1. elementary step *Zn(C$_2$H$_5$) + *PtF$_6$ → *Zn(C$_2$H$_5$)F + *PtF$_5$ on the Pt(111) surface: RPBE//rev-vdW-DF2 (remark: this method puts whole depositions too far uphill) reaction energy (each species adsorbed separately) -0.16 eV
2. Ge-doped AlSb (F-43m, 2.7×10²⁰ cm⁻³, 1.56% of Sb sites substituted), periodically repeated neutral dopants, r2SCAN+rVV10 lattice constants of the pristine host, site symmetry -43m: r2SCAN meta-GGA (remark: not checked against measurements) mean nearest-neighbor distance of Ge 2.472 Å, displacement of Ge from the lattice site 0.00 Å, mean nearest-neighbor distance of the replaced atom in the undoped host 2.667 Å
3. the intermediate in the aqueous cleavage of the B-O bond of BF2-OSi(OH)3 (a cluster model of borosilicate glass) by F⁻, 3 further explicit waters, etchant at 1 mol/L, associative path; at this point: adduct: ωB97M-V/SMD//B3LYP-D4 B-O Wiberg bond order (bond to the leaving group) 0.80, intrinsic atomic orbital charge on the central B 1.02 e, intrinsic atomic orbital charge on the leaving O -0.93 e
4. amorphous ternary oxide containing indium and gallium in a mole ratio of 1 to 5, O atom (bonded to 1 In and 2 Ga; 2.34 Å from the defect) at interstitial H (charge +1; as a hydroxyl; nearest metals Ga at 2.4 Å, Ga at 2.5 Å, Ga at 2.6 Å, Ga at 3.0 Å and Ga at 3.4 Å): r2SCAN meta-GGA (remark: not checked against measurements; a learned potential made the glass; without the cell's charged background, about 0.2 eV higher per unit of positive charge; with the core hole its sign may differ) initial-state O 1s binding-energy shift (relative to its element's mean in the defect-free film) 0.08 eV, initial-state O 1s binding-energy shift (relative to the same atom without the defect) 0.05 eV
5. TiB2 (P6/mmm), N migration by the interstitial mechanism: r2SCAN+rVV10 on rescaled r2SCAN geometries (remark: not checked against measurements; one hop wasn't confirmed by a DFT saddle, so a barrier may be higher; reaching this path from the most stable site may cost more) migration barrier for diffusion in three dimensions (without zero-point energy) 0.42 eV, migration barrier for diffusion in three dimensions (with zero-point energy from r2SCAN) 0.39 eV
6. hexagonal BN, antisite nitrogen on the boron sublattice, overall spin moment 1 μB when the defect charge is +1, 0 μB when it is 0: HISS (remark: such values missed their lab check) relaxation energy (charge +1, from the geometry of charge 0) 1.10 eV, Huang Rhys factor (charge +1, from the geometry of charge 0) 26, effective phonon energy (charge +1, along the +1/0 configuration coordinate) 38 meV, relaxation energy (charge 0, from the geometry of charge +1) 0.87 eV, Huang Rhys factor (charge 0, from the geometry of charge +1) 11, effective phonon energy (charge 0, along the +1/0 configuration coordinate) 72 meV
7. diffusion of the pair of substitutional Mo and a vacancy on Al sites along the (211) twin boundary in θ-CuAl2: RPBE (remark: not checked against measurements) segregation energy from the same defect in bulk CuAl2 (negative if bound) -0.78 eV
8. the reaction TiCpCl3* → TiCl3* + (Cp)* on Al-terminated γ-TiAl(110) precovered with 5.8 C2H5 per nm², 1.37 nm² cell: harmonic transition-state theory on RPBE//rev-vdW-DF2 (remark: the surface itself rearranges; the layer rearranges into a higher form than its reference, and a lower one may exist; may include a further rebuilding of the surface; only an estimate, as no saddle converged; may be too fast, as any rise to the separated fragments isn't counted) log10 of the reaction probability per collision from the gas (300 °C, if the layer doesn't block it) -55.6
9. hydroxylated α-cristobalite SiO$_2$(101) (single silanols, 4.9 OH/nm²), Mo atom (in a molecule with no bond to the surface; bonded to 12 C) of intact adsorbed Mo(C6H6)2, adsorbate coverage of 0.61 per nm²: HSE06 ΔSCF on r2SCAN+rVV10 geometries (remark: not checked against measurements; less sure for a transition metal in a compound) core-level Mo 3d5/2 binding-energy shift (relative to Mo bonded to 12 C in gaseous Mo(C6H6)2) 0.16 eV
10. Ti(NMe2)4 adsorbed on bare rutile TiO2(110), coverage 0.87 per nm², reacted: split into TiC6H18N3 (on O and Ti) and C2H6N (on Ti), 1 Ti-N bond opened: r2SCAN+rVV10 (remark: not checked against measurements; depends on the slab's thickness; other products may be lower) reactive adsorption energy from the gas (negative if exothermic) -3.46 eV
11. an extra V atom in amorphous Ru46W28N26, relaxed from the largest voids, mean over sites: r2SCAN meta-GGA (remark: a learned potential made the glass) Bader charge of V (at the easiest hop's saddle) 1.39 e, Bader volume of V (at the easiest hop's saddle) 9.0 Å³, magnetic moment of V (at the easiest hop's saddle) 0.3 μB, distance from V to its nearest atom (at the easiest hop's saddle) 1.91 Å
12. second intermediate in the aqueous cleavage of the Si-H bond of Si-H at a corner of a ten-atom cage cut from silicon and capped with H, as on a (111) face (a cluster model of silicon) by NH2O⁻, 3 further explicit waters, etchant at 1 mol/L, associative path; at this point: with the bond broken and a new group on the center: ωB97M-V/SMD//B3LYP-D4 intrinsic atomic orbital charge on the central Si 0.49 e, intrinsic atomic orbital charge on the leaving H -0.60 e, Si-O Wiberg bond order (new bond) 0.70
13. amorphous SiBCN (hydrogen content 8 at.%, cell composition Si$_{28}$B$_{24}$N$_{54}$C$_8$H$_{10}$), reaction B-C + CH3OH → B-OCH3 + H-C of one molecule with one B-C bond, one reaction site chosen for its low-lying saddle point, scissile bond 1.53 Å, target B with a first shell of 2 N and 1 C, leaving C with 2 B and 2 Si at 86°, 113° and 129° to the scissile bond: PBE0-D3(BJ) on r2SCAN+rVV10 geometries (remark: not checked against measurements; the glass is a bond-switching model; this glass's gap and easiest reactions may be those of defects) energy of the molecule beside the bond before it reacts (relative to the free gas and the empty glass) -0.44 eV
14. rutile SnO$_2$ (#136), nitrogen diffusing interstitially, path: the lowest for long-range travel along one line, charge +1: r2SCAN meta-GGA (remark: a change of spin could lower the barrier; a rival form or path lies close; the supercell may bias an open shell's anisotropy; not checked against measurements) lowest principal value of the saddle's elastic dipole less the ground state's orientation average (positive if it expands the crystal) -8.2 eV, middle principal value of the saddle's elastic dipole less the ground state's orientation average (positive if it expands the crystal) -7.1 eV, highest principal value of the saddle's elastic dipole less the ground state's orientation average (positive if it expands the crystal) 1.1 eV
15. hydroxylated (001) surface of monoclinic HfO$_2$ with 7.6 bridging OH groups per nm², surface Hf atom (bonded to 6 O, and to N of the adsorbate; 1.1 Å below the adsorbate-free surface's top heavy atom) beside the adsorbed product of the step O-Hf(C5H5)(NMe2)2* + H2O → O-Hf(C5H5)(NMe2)(OH)* + HNMe2 (earlier: HfCp(NMe2)3 binds at O-H and loses NMe2 as HNMe2), adsorbate coverage of 0.95 per nm²: r2SCAN+rVV10 (remark: the product may have lower forms) shortest bond length Hf-O 2.01 Å, longest bond length Hf-O 2.28 Å, bond length Hf-N (to the adsorbate) 2.42 Å
16. one H atom on free-standing monolayer h-BN with a four-atom hole (one N and its three neighbours) whose 6 rim atoms each carry one H, in the landing configuration: RPBE-D3(0) on r2SCAN+rVV10 geometries net spin moment 1 μB
17. a single Al adatom at an A step (with a square microfacet) of Ir(111): transition-state theory on PBEsol with r2SCAN+rVV10's prefactor (remark: the same calculation in r2SCAN+rVV10 missed its lab check on barriers) rate per path of hopping along the step's foot (25 °C) 0.084 s⁻¹, rate per path of hopping along the step's foot (100 °C) 54 s⁻¹, rate per path of hopping along the step's foot (250 °C) 87000 s⁻¹, rate per path of hopping along the step's foot (400 °C) 5.3e+06 s⁻¹
18. GaP, arsenic substituting for gallium, charge -1, spin 1/2, about C3v symmetry, nucleus: As with 3 P at 2.40 to 2.42 Å, part of the defect and with the most spin: HSE06 hybrid DFT quadrupole coupling eQVzz/h of ⁷⁵As -218 MHz, field-gradient asymmetry η 0.00, net spin on the atom (in its Voronoi cell) 0.306 electrons, net s spin on the atom (in its PAW sphere) 0.069 electrons, net p spin on the atom (in its PAW sphere) 0.135 electrons, net d spin on the atom (in its PAW sphere) 0.002 electrons
19. the first intermediate in the aqueous cleavage of the Si-Ge bond of SiH3-GeH3 (a cluster model of SiGe) by HF2⁻ with NH4⁺, 3 further explicit waters, etchant at 1 mol/L, its parts already together, associative path; at this point: adduct: B3LYP-D4/C-PCM Si-Ge distance (bond to the leaving group) 2.539 Å, Si-F distance (new bond) 1.846 Å, angle between the new bond and the bond to the leaving group 178 degrees
20. vacant Si site with added H near the interface between amorphous SiO$_2$ and the amorphous InGaZnO$_4$ beneath it, depth in a-SiO$_2$ = 1.8 Å, relative to interface 1: HISS (remark: one site in one model; one charge is only metastable; the passivant doesn't stay bonded at the defect; the defect moves or rebonds away from this site; includes a wider rearrangement of the stack; an unsure charge correction; the same calculation in HSE06 missed its lab check) transition level above valence band of amorphous InGaZnO4 (-1/-2) 3.67 eV
21. reaction Ni(tmeda)Cl$_2$* + Zn* → Ni(tmeda)Cl* + ZnCl* on Ni(111), tmeda: tetramethylethylenediamine: harmonic transition-state theory on optB88-vdW//rev-vdW-DF2 (remark: the same calculation in rev-vdW-DF2 missed its lab check on barriers; only an estimate, as no saddle converged) log10 of the forward rate constant in s⁻¹ (200 °C, per site at unit coverages) 9.5, log10 of the forward rate constant in s⁻¹ (300 °C, per site at unit coverages) 9.9, log10 of the forward rate constant in s⁻¹ (400 °C, per site at unit coverages) 10.3, log10 of the backward rate constant in s⁻¹ (300 °C, per site at unit coverages) 1.7
22. amorphous In-Zn oxide (In:Zn = 1:5), Zn atom (with a share of the trapped electrons; neighbours O at 1.92 and 1.98 Å; nearest metal Zn at 2.49 Å; 3.0 Å from the defect) at interstitial H (charge -1; as a hydroxyl; nearest metals Zn at 2.4 Å, Zn at 2.4 Å, Zn at 2.4 Å, Zn at 2.6 Å and Zn at 2.7 Å): r2SCAN meta-GGA (remark: not checked against measurements; a learned potential made the glass; metals trap two of the electrons, and in HSE06 such forms are almost never as stable as charge +1; includes a lasting rearrangement of the glass; without the cell's charged background, about 0.2 eV higher per unit of positive charge; with the core hole its sign may differ) initial-state Zn 1s binding-energy shift (relative to its element's mean in the defect-free film) 1.53 eV, initial-state Zn 1s binding-energy shift (relative to the same atom without the defect) 0.47 eV
23. the product complex of the gas-phase ligand exchange Co(tmeda)Cl2 + SiH(CH3)3 → CoH(tmeda)Cl + SiCl(CH3)3, quartet; tmeda: tetramethylethylenediamine: r2SCAN-D4//ωB97X-D3(BJ) (remark: not checked against measurements) enthalpy at 298 K relative to the separated reactants 39.8 kJ/mol
24. Au, substitutional phosphorus: r2SCAN meta-GGA (remark: the same calculation in PBEsol missed its lab check) relaxation volume 1.3 Å³, slope of the formation energy with tensile biaxial strain in the (111) plane -7 meV/%, slope of the formation energy with tensile strain under uniaxial stress along [100] (minimum over orientations) -4 meV/%, slope of the formation energy with tensile strain under uniaxial stress along [100] (maximum over orientations) 1 meV/%
25. a-InGaZnO (In:Ga:Zn = 10:1:1), Zn atom (bonded to 5 O; to 4 O without the defect; 2.74 Å from the defect) at interstitial H (charge -1; as a hydroxyl; nearest metals Ga at 2.7 Å, Zn at 2.7 Å, In at 2.8 Å, In at 3.0 Å and In at 3.2 Å): LAK on r2SCAN geometries (remark: such values missed their lab check; a learned potential made the glass; it may ionize in a larger cell; metals trap two of the electrons, and in HSE06 such forms are almost never as stable as charge +1; includes a lasting rearrangement of the glass) quadrupole coupling C_Q of ⁶⁷Zn -30.6 MHz
26. (001)-oriented polar orthorhombic HfO$_2$ (space group Pca2_1) between short-circuited (0001)-oriented titanium electrodes, 8 cation layers thick, hcp Ti strained to match the film, abrupt interfaces, single domain, polarization relative to cubic fluorite: r2SCAN+rVV10 (remark: not checked against measurements) out-of-plane electric field in the film (negative if it opposes the polarization) -1.8 MV/cm
27. bare monoclinic ZrO2(-111), Hf atom (in C4H12HfN2; bonded to 2 N, and to 3 O of the surface) of the adsorbed product of the step Hf(NMe2)3* → Hf(NMe2)2* + NMe2* (earlier: Hf(NMe2)4 dissociates at its bond to NMe2), coverage 0.75 per nm²: HSE06 ΔSCF on r2SCAN+rVV10 geometries (remark: its lab check passed, but had no case like this; its calibration, in a metal, may not carry over; the product may have lower forms; less sure for a transition metal in a compound) core-level Hf 4f7/2 binding energy (from the vacuum level of the adsorbate-free surface, calibrated to one measured line) 21.81 eV
28. 2H-stacked MoSe$_2$ (P63/mmc) in which zirconium substitutes for 4.17% of the molybdenum atoms (impurity density 6.7×10²⁰ cm⁻³), non-SOC calculation, bulk layered phase, ordered array of charge-neutral dopants, undoped lattice constants from r2SCAN+rVV10: HSE06 on r2SCAN+rVV10 geometries (remark: not checked against measurements) calculated band gap of the undoped host 1.388 eV
29. amorphous ternary oxide containing gallium and zinc in a mole ratio of 5 to 1, O atom (neighbours Ga at 1.83 Å (which has 4 O), Ga at 1.86 Å (4 O), Ga at 1.99 Å (5 O); 2.38 Å from the defect) at an O vacancy holding one H (charge +1; as H on metal; the missing O was bonded to 3 Ga; nearest metals Ga at 1.7 Å, Ga at 2.3 Å, Ga at 2.5 Å, Ga at 2.9 Å and Ga at 3.3 Å): HSE06 ΔSCF on r2SCAN geometries (remark: not checked against measurements; a learned potential made the glass; without the cell's charged background, about 0.2 eV higher per unit of positive charge) core-level O 1s binding-energy shift (relative to its element's mean in the defect-free film) 0.31 eV
30. bare TiC(100), ordered monolayer of the carboxylic acid C7H6O2 (R-COOH → RCOO* + ½ H2, R = phenyl), 3.57 molecules per nm², 1 per cell: rev-vdW-DF2 (remark: this kind of calculation missed its lab check; such changes were mostly too negative) change in work function on coating -0.77 eV
31. gaseous SnHEt, name: ethylhydridotin: binary-encounter-Bethe (BEB) theory on G0W0 levels//ωB97X-D3(BJ) (remark: this method missed its lab check) peak total electron-impact ionization cross section 11.6 Å²
32. NH$_2$/H-terminated GaN(10$\bar{1}$0) (one NH$_2$ on each top-layer Ga, one H on each top-layer N), O atom (in C2H3O2, which has no bond to the surface; bonded to C; accepting 2 H bonds from N; one of 2 alike) of reacted acetic acid (split into C2H3O2 (with no bond to the surface) and H (on N)), adsorbate coverage of 1.01 per nm²: r2SCAN ΔSCF on r2SCAN+rVV10 geometries (remark: not checked against measurements; other products may be lower) core-level O 1s binding-energy shift (relative to O bonded to C in gaseous AcOH) -3.24 eV, initial-state part of the O 1s shift (relative to O bonded to C in gaseous AcOH) -1.36 eV, final-state (screening) part of the O 1s shift (relative to O bonded to C in gaseous AcOH) -1.88 eV